When the (11-20) surface of Hg2 S5 Zn3 (R3m, #160) (7.8 Å film) is calculated with PET-OMat-S (machine-learned potential), the surface energy is 0.20 J/m2.
When the (10-10) surface of Cd1 Ni1 Sn2 (P-3m1, #164) (11.0 Å film) is calculated with PBE, the work function is 4.19 eV.
We ran MACE-MPA-0 (machine-learned potential) on a neutral S vacancy defect (Vac_S) (next to 3 W) in S4 Ta1 W1 (P-6m2, #187) (24-atom cell, from the pure elements) (remark: doubtful: it includes the strain energy of another functional's geometry) and found that its defect formation energy is 3.05 eV.
When Pb substituting for In (Pb_In) in Ga3 In1 Se4 (P3m1, #156) (1 in 4) is calculated with revPBE+D3(BJ) (remark: doubtful: it includes the strain energy of another functional's geometry), the substitution energy is 1.41 eV.
We ran PBEsol on As1 Mn1 (Pnma, #62) and found that its lattice constant a is 5.420 Å, its lattice constant b is 3.372 Å, its lattice constant c is 5.968 Å, its density is 7.907 g/cm³, its mean distance to the nearest neighbour is 2.334 Å and its shortest distance between two atoms is 2.334 Å. In experiments on As1 Mn1 (P63/mmc), the density is 6.17 g/cm³ (powder, 293 K).
We ran PBEsol on Al2 As1 P1 (R3m, #160) and found that its lattice constant a is 3.941 Å and its lattice constant c is 19.32 Å.
When the (110) surface of rutile TiO₂ (6.5 Å film) is calculated with r2SCAN+rVV10, the surface energy is 0.72 J/m2. In experiments on TiO2 (rutile, P42/mnm), the mean surface energy is 2.2 J/m² (calorimetry).
We ran PBEsol on the (11-20) surface of Co3 Ni2 Ru1 (P3m1, #156) (7.6 Å film) and found that its density of states within about 0.2 eV of the Fermi level is 1.416 states/eV per atom, its spin polarisation near the Fermi level is -49.26 % and its largest spin moment on one atom is 1.917 μB.
When Al1 Ga1 Sc1 (Imma, #74) is calculated with LDA, the density of states within about 0.4 eV of the Fermi level is 0.515 states/eV per atom.
When the (110) surface of Br6 Cs1 Rb1 Sn1 (F-43m, #216) (11.8 Å film) is calculated with MACE-MPA-0 (machine-learned potential), the surface energy is 0.06 J/m2.
When the (11-20) surface of Cu3 Zn1 (R-3m, #166) (6.4 Å film) is calculated with LDA, the surface energy is 1.85 J/m2.
We ran r2SCAN on a nanosheet of Ga1 In1 S1 Se1 (remark: doubtful) and found that its hole mass (harmonic mean over directions) is 3.202 m_e.